Computed values

Nb3Si2 (P4/mbm) by r2SCAN -> mass per unit volume 7.01 g/cm^3, crystal binding energy relative to isolated atoms 6.43 eV atom⁻¹, electronic density of states at the Fermi level N(EF) 0.658 per eV per atom
VInTe3 (Pc, no. 7) by r2SCAN+rVV10 (remark: the magnetic order is undecided) -> net magnetic moment μ 0.00 μB/atom
CdCoTb4 (F-43m, no. 216) by r2SCAN -> mass per unit volume 8.92 g/cm^3, formation energy with respect to competing phases -31 meV per atom, electronic density of states at the Fermi level N(EF) 0.67 per eV per atom
Ir2Zn3Sn5 (P4/mmm) by r2SCAN (remark: the magnetic order is undecided) -> site magnetic moment (max.) 0.13 Bohr magnetons, magnetic polarization J 0.02 T, abs(P(EF)) 1 %, FM stabilisation energy against the most favourable competing order 1 meV per magnetic atom
ScLiO2 (I41/amd, no. 141), temperature: 2000, phases: crystal by r2SCAN -> V_cryst (AIMD, 2000 K) 11.12 A^3/atom
Ba3Nb2O7 (I4/mmm) by PBEsol+DMFT at 600 K, paramagnetic -> DMFT mass enhancement 1.28, electronic specific heat coefficient γ per formula unit from dynamical mean-field theory 9.6 mJ/(mol K²), largest equal-time local moment along one axis in DMFT 1.49 Bohr magnetons, largest long-time local moment (z component, paramagnetic DMFT) 0.21 Bohr magnetons, energy gap from paramagnetic DMFT 0.0 eV
Li6O4 (P3m1, no. 156) by r2SCAN -> mass per unit volume 2.10 g/cm^3, crystal binding energy relative to isolated atoms 3.82 eV atom⁻¹
Ta3O(11-23) slab (R-3c, no. 167) by r2SCAN -> work function 4.29 eV
MoBaO3 (P63/mmc, no. 194) by r2SCAN -> bulk modulus B0 137 GPa
Al2NiFe (Fm-3m, no. 225) by r2SCAN -> net magnetic moment μ 0.00 μB/atom
AlScZn2SeS4(01-12) slab (R3m, no. 160) by r2SCAN+rVV10 -> γ_surf 0.69 J m-2
V2Fe4CdO12 (P63/mmc, no. 194) by r2SCAN+U -> bulk modulus B0 146 GPa